We ran HSE06 on hydrogen interstitial near the heterointerface of an amorphous HfO2 film on amorphous In2O3 (1.7 Å from interface 2 in a-In2O3, bonded to 1 O for q = +1 and to 2 In for q = -1) (remark: one site in one model; one charge is only metastable; this method missed its lab check) and found that its +1/-1 trap level above the valence band edge of amorphous In2O3 is 3.81 eV, its Ec − E(+1/-1), amorphous In2O3 is -1.77 eV, its +1/-1 trap level above the valence band edge of amorphous HfO2 is 3.84 eV and its Ec − E(+1/-1), amorphous HfO2 is 1.72 eV.